Simulation summary

Task: estimate the DFT-PBEsol result for the (100) facet of tetragonal Nb2Cu in #129 (t_film = 8.1 Å).
Answer: work function 3.72 eV

Task: estimate the DFT-r2SCAN result for a (110) film of AuAg4 (about 9 Å thick ({210} on the underlying cubic axes), with In for the outermost Ag).
Answer: work function 4.24 eV